orthorhombic SrRuO3, Nb at infinite dilution
functional: r2SCAN
remark: it replaces Ru
heat of solution ΔH_sol at the solubility limit: -0.04 eV
relaxation volume ΔV_rel: 4.2 Å³ per solute atom

L1₂-ordered Pt3Ag, W at infinite dilution
functional: r2SCAN
remark: it replaces Ag
heat of solution ΔH_sol at the solubility limit: -0.04 eV
relaxation volume ΔV_rel: -1.5 Å³ per solute atom

η-Ti3Cu3O, Al at infinite dilution
functional: r2SCAN
remark: it replaces Cu
heat of solution ΔH_sol at the solubility limit: -0.17 eV
relaxation volume ΔV_rel: 2.6 Å³ per solute atom

CaAu3Ga (No. 205), Ge at infinite dilution
functional: r2SCAN
remark: it replaces Ga
heat of solution ΔH_sol at the solubility limit: 0.08 eV
relaxation volume ΔV_rel: -0.5 Å³ per solute atom

cubic CaAuBi, Si at infinite dilution
functional: r2SCAN+rVV10
remark: it replaces Bi
heat of solution ΔH_sol at the solubility limit: 0.43 eV
relaxation volume ΔV_rel: -13.8 Å³ per solute atom

VCr2C (No. 63), Ag at infinite dilution
functional: r2SCAN
remark: it replaces V
heat of solution ΔH_sol at the solubility limit: 2.15 eV
relaxation volume ΔV_rel: 4.6 Å³ per solute atom

δ-Ni2Si, Ga at infinite dilution
functional: r2SCAN
remark: it replaces Si
heat of solution ΔH_sol at the solubility limit: -0.05 eV
relaxation volume ΔV_rel: 2.1 Å³ per solute atom

V6C5 (P3112), dilute Bi solute
functional: r2SCAN
remark: it replaces V
heat of solution ΔH_sol at the solubility limit: 7.48 eV
relaxation volume ΔV_rel: 11.7 Å³ per solute atom

L12-ordered NiPt3, Zn at infinite dilution
functional: r2SCAN
remark: it replaces Ni
heat of solution ΔH_sol at the solubility limit: 0.03 eV
relaxation volume ΔV_rel: 1.9 Å³ per solute atom

Zr5Si4 (P41212), dilute P solute
functional: r2SCAN
remark: it replaces Si
heat of solution ΔH_sol at the solubility limit: 0.08 eV
relaxation volume ΔV_rel: -3.4 Å³ per solute atom

BaTiCuAs2 (No. 119), In at infinite dilution
functional: r2SCAN
remark: it replaces Ti
heat of solution ΔH_sol at the solubility limit: 0.53 eV
relaxation volume ΔV_rel: 8.7 Å³ per solute atom

LuPt2Si (Pnma), dilute Sb solute
functional: r2SCAN
remark: it replaces Si
heat of solution ΔH_sol at the solubility limit: 1.31 eV
relaxation volume ΔV_rel: 12.1 Å³ per solute atom